First-principles data

At the transition-state theory on optB88-vdW//r2SCAN+rVV10 level, the reaction C4H7O* → C3H7* + CO* at a full inhibitor layer of butanoic acid (bound by nPrCOOH → C4H7O* + O* + ½ H2; 4.0 per nm²) on clean W(110) surface (1.48 nm² cell) (remark: r2SCAN+rVV10 missed its lab check on layers' densities and losses; faster ways of decomposing weren't searched; the product can fall back, so it assumes a further step that takes 1 s; the products may lie far above their lowest places) shows a lg(r_net / s⁻¹) per site, competing pathways excluded, T = 150 °C of -19.6, a lg(r_net / s⁻¹) per site, competing pathways excluded, T = 250 °C of -15.9, a lg(r_net / s⁻¹) per site, competing pathways excluded, T = 350 °C of -13.3 and a lg(r_net / s⁻¹) per site, competing pathways excluded, T = 450 °C of -11.5.